First-principles data

At the optB88-vdW//rev-vdW-DF2 level, the decomposition of surface-bound CCO to surface-bound C2 and O on Ru(0001) already carrying 13.8 O adatoms per nm² (1.02 nm² cell) (remark: not checked against measurements) shows a reaction energy (each species adsorbed separately) of 3.71 eV.
At the RPBE//rev-vdW-DF2 level, the reaction Al(CH3)2* + MoO2I2* → Al(CH3)2I* + MoO2I* on Mo(321) (remark: this method puts whole depositions too far uphill) shows a reaction energy (each species adsorbed separately) of 0.62 eV.